1. BaAu2SbAs in P2_1/m: r2SCAN+rVV10 number of electrons in occupied 5p states per Sb atom 4.0, Sb 5p-band center vs. EF (occupied states) -3.15 eV, number of electrons in occupied 4s states per As atom 1.9, As 4s-band center vs. EF (occupied states) -10.97 eV, number of electrons in occupied 4p states per As atom 3.9, As 4p-band center vs. EF (occupied states) -3.42 eV
2. BaPdF5 in C2/c: r2SCAN number of electrons in occupied 5p states per Ba atom 6.0, occupied Ba 5p band center relative to the valence band maximum -10.49 eV, number of electrons in occupied 4d states per Pd atom 7.9, occupied Pd 4d band center relative to the valence band maximum -2.86 eV, number of electrons in occupied 2p states per F atom 5.6, occupied F 2p band center relative to the valence band maximum -3.58 eV
3. BaPtSbO6 in P312: r2SCAN number of electrons in occupied 5p states per Sb atom 1.0, Sb 5p-band center vs. EF (occupied states) -4.97 eV, number of electrons in occupied 2p states per O atom 5.0, O 2p-band center vs. EF (occupied states) -3.08 eV
4. La2RhAl7 in P-4m2: r2SCAN number of electrons in occupied 3p states per Al atom 2.1, Al 3p-band center vs. EF (occupied states) -3.13 eV
5. LaGa2Al2 in P4/nmm: r2SCAN number of electrons in occupied 5d states per La atom 2.1, La 5d-band center vs. EF (occupied states) -2.80 eV, number of electrons in occupied 4f states per La atom 0.2, La 4f-band center vs. EF (occupied states) -1.52 eV, number of electrons in occupied 4s states per Ga atom 1.0, Ga 4s-band center vs. EF (occupied states) -7.17 eV
6. MgCuAu6 in P4/mmm: r2SCAN number of electrons in occupied 3d states per Cu atom 9.8, Cu 3d-band center vs. EF (occupied states) -2.29 eV, number of electrons in occupied 5d states per Au atom 9.8, Au 5d-band center vs. EF (occupied states) -4.78 eV
7. vacancy-ordered double perovskite (NH4)2TeBr6: r2SCAN+rVV10 number of electrons in occupied 5p states per Te atom 2.4, occupied Te 5p band center relative to the valence band maximum -4.59 eV, number of electrons in occupied 4p states per Br atom 5.4, occupied Br 4p band center relative to the valence band maximum -1.81 eV
8. LiCe3Pa3S8 in R-3m: r2SCAN number of electrons in occupied 5d states per Ce atom 2.1, number of electrons in occupied 4f states per Ce atom 1.2, Ce 4f-band center vs. EF (occupied states) -0.51 eV, number of electrons in occupied 6d states per Pa atom 2.7, number of electrons in occupied 5f states per Pa atom 1.8, Pa 5f-band center vs. EF (occupied states) -1.28 eV
9. K2Zn(H2P2O7)2·2H2O in P-1: r2SCAN number of electrons in occupied 3p states per K atom 6.0, occupied K 3p band center relative to the valence band maximum -10.80 eV, number of electrons in occupied 3d states per Zn atom 10, occupied Zn 3d band center relative to the valence band maximum -3.05 eV, number of electrons in occupied 1s states per H atom 0.4, occupied H 1s band center relative to the valence band maximum -6.89 eV
10. Na2InPuI6 in R3: r2SCAN+U number of electrons in occupied 5s states per In atom 1.9, occupied In 5s band center relative to the valence band maximum -2.64 eV, number of electrons in occupied 5p states per In atom 0.9, number of electrons in occupied 6d states per Pu atom 2.0, number of electrons in occupied 5f states per Pu atom 5.3, occupied Pu 5f band center relative to the valence band maximum -1.31 eV
11. Ca5Ni3 in I4/mcm: r2SCAN number of electrons in occupied 3d states per Ni atom 9.2, Ni 3d-band center vs. EF (occupied states) -1.29 eV
12. Ag3Zn2In in Pmmn: r2SCAN number of electrons in occupied 4d states per Ag atom 9.8, Ag 4d-band center vs. EF (occupied states) -5.22 eV, number of electrons in occupied 3d states per Zn atom 10, Zn 3d-band center vs. EF (occupied states) -7.81 eV, number of electrons in occupied 5s states per In atom 1.5, In 5s-band center vs. EF (occupied states) -6.03 eV
13. C16H22O10Pb2 in P-1: r2SCAN+rVV10 number of electrons in occupied 2p states per C atom 2.6, occupied C 2p band center relative to the valence band maximum -5.52 eV, number of electrons in occupied 2p states per O atom 4.7, occupied O 2p band center relative to the valence band maximum -4.33 eV
14. Ho4PdGa12 in Im-3m: r2SCAN number of electrons in occupied 5d states per Ho atom 2.4, Ho 5d-band center vs. EF (occupied states) -2.84 eV, number of electrons in occupied 4d states per Pd atom 9.2, Pd 4d-band center vs. EF (occupied states) -4.01 eV, number of electrons in occupied 4s states per Ga atom 1.0, Ga 4s-band center vs. EF (occupied states) -6.49 eV
15. Zr2Co5AlB2 in P4/mbm: r2SCAN number of electrons in occupied 4d states per Zr atom 3.1, Zr 4d-band center vs. EF (occupied states) -3.17 eV, number of electrons in occupied 3d states per Co atom 7.9, Co 3d-band center vs. EF (occupied states) -2.34 eV, number of electrons in occupied 3p states per Al atom 2.5, Al 3p-band center vs. EF (occupied states) -3.56 eV
16. Y2Au3Ga5 in P-4m2: r2SCAN number of electrons in occupied 4d states per Y atom 2.0, Y 4d-band center vs. EF (occupied states) -2.47 eV, number of electrons in occupied 5d states per Au atom 9.5, Au 5d-band center vs. EF (occupied states) -5.49 eV, number of electrons in occupied 4s states per Ga atom 1.1, Ga 4s-band center vs. EF (occupied states) -6.97 eV
17. FrNpTe2 in P6_3/mmc: r2SCAN+rVV10 number of electrons in occupied 6d states per Np atom 1.9, number of electrons in occupied 5f states per Np atom 4.2, occupied Np 5f band center relative to the valence band maximum -0.84 eV, number of electrons in occupied 5s states per Te atom 1.7, occupied Te 5s band center relative to the valence band maximum -10.80 eV, number of electrons in occupied 5p states per Te atom 4.7
18. Ir2CuGa in Fm-3m: r2SCAN number of electrons in occupied 4p states per Ga atom 2.4, Ga 4p-band center vs. EF (occupied states) -4.49 eV
19. Y3RhIr2In2Ge in Amm2: r2SCAN number of electrons in occupied 5s states per In atom 1.1, In 5s-band center vs. EF (occupied states) -6.07 eV, number of electrons in occupied 5p states per In atom 2.1, In 5p-band center vs. EF (occupied states) -2.78 eV, number of electrons in occupied 4s states per Ge atom 1.4, Ge 4s-band center vs. EF (occupied states) -9.15 eV
20. TlCaGeBr5 in C2/c: r2SCAN+rVV10 number of electrons in occupied 6s states per Tl atom 2.0, occupied Tl 6s band center relative to the valence band maximum -3.59 eV, number of electrons in occupied 6p states per Tl atom 0.8, number of electrons in occupied 4s states per Ge atom 1.9, occupied Ge 4s band center relative to the valence band maximum -6.00 eV, number of electrons in occupied 4p states per Ge atom 1.7
21. BaCd11 in I4_1/amd: r2SCAN number of electrons in occupied 5p states per Ba atom 6.0, Ba 5p-band center vs. EF (occupied states) -14.14 eV, number of electrons in occupied 4d states per Cd atom 10, Cd 4d-band center vs. EF (occupied states) -9.42 eV
22. FrTaBr6 in C2/c: r2SCAN+rVV10 number of electrons in occupied 5d states per Ta atom 3.4, number of electrons in occupied 4p states per Br atom 5.3, occupied Br 4p band center relative to the valence band maximum -1.53 eV
23. Cs2SnAs2Te6 in P-3: r2SCAN+rVV10 number of electrons in occupied 5p states per Cs atom 6.0, occupied Cs 5p band center relative to the valence band maximum -8.33 eV, number of electrons in occupied 5s states per Sn atom 1.4, occupied Sn 5s band center relative to the valence band maximum -7.59 eV, number of electrons in occupied 5p states per Sn atom 2.2, occupied Sn 5p band center relative to the valence band maximum -4.46 eV
24. PtCrO2 in R-3m: r2SCAN+U number of electrons in occupied 5d states per Pt atom 8.6, Pt 5d-band center vs. EF (occupied states) -2.96 eV, number of electrons in occupied 3d states per Cr atom 4.1, Cr 3d-band center vs. EF (occupied states) -3.84 eV, number of electrons in occupied 2p states per O atom 5.0, O 2p-band center vs. EF (occupied states) -5.97 eV
25. Fe3TiV2(PO4)6 in P1: r2SCAN+U number of electrons in occupied 3p states per P atom 1.0, occupied P 3p band center relative to the valence band maximum -7.24 eV, number of electrons in occupied 2p states per O atom 5.1, occupied O 2p band center relative to the valence band maximum -5.01 eV
26. K3PaGe2Te6 in C2/m: r2SCAN+rVV10 number of electrons in occupied 3p states per K atom 6.0, occupied K 3p band center relative to the valence band maximum -13.92 eV, number of electrons in occupied 6d states per Pa atom 2.9, number of electrons in occupied 5f states per Pa atom 1.7, occupied Pa 5f band center relative to the valence band maximum -0.83 eV, number of electrons in occupied 4s states per Ge atom 1.9
27. LuCuSb2 in P4/nmm: r2SCAN number of electrons in occupied 5s states per Sb atom 1.6, Sb 5s-band center vs. EF (occupied states) -9.80 eV, number of electrons in occupied 5p states per Sb atom 3.6, Sb 5p-band center vs. EF (occupied states) -3.45 eV
28. KNaI2 in R-3m: r2SCAN+rVV10 number of electrons in occupied 3p states per K atom 6.0, occupied K 3p band center relative to the valence band maximum -12.40 eV, number of electrons in occupied 5p states per I atom 5.7, occupied I 5p band center relative to the valence band maximum -0.77 eV
29. Rb3CeAc2Te6 in C2/m: r2SCAN+rVV10 number of electrons in occupied 5f states per Ac atom 0.4, occupied Ac 5f band center relative to the valence band maximum -2.64 eV, number of electrons in occupied 5s states per Te atom 1.7, occupied Te 5s band center relative to the valence band maximum -10.21 eV, number of electrons in occupied 5p states per Te atom 4.8, occupied Te 5p band center relative to the valence band maximum -1.87 eV
30. Ba2H3I in P-3m1: r2SCAN number of electrons in occupied 5p states per Ba atom 6.0, occupied Ba 5p band center relative to the valence band maximum -12.73 eV, number of electrons in occupied 1s states per H atom 1.6, occupied H 1s band center relative to the valence band maximum -1.90 eV, number of electrons in occupied 5p states per I atom 5.7, occupied I 5p band center relative to the valence band maximum -3.07 eV
31. Ba2Pt6SiP in R-3m: r2SCAN number of electrons in occupied 5p states per Ba atom 6.0, Ba 5p-band center vs. EF (occupied states) -13.44 eV, number of electrons in occupied 5d states per Pt atom 9.1, Pt 5d-band center vs. EF (occupied states) -3.39 eV, number of electrons in occupied 3p states per Si atom 3.0, Si 3p-band center vs. EF (occupied states) -4.36 eV
32. Ba2BiCuO6 in I4/mmm: r2SCAN number of electrons in occupied 5p states per Ba atom 5.9, Ba 5p-band center vs. EF (occupied states) -10.62 eV, number of electrons in occupied 6s states per Bi atom 1.0, Bi 6s-band center vs. EF (occupied states) -9.23 eV, number of electrons in occupied 6p states per Bi atom 1.1, Bi 6p-band center vs. EF (occupied states) -4.47 eV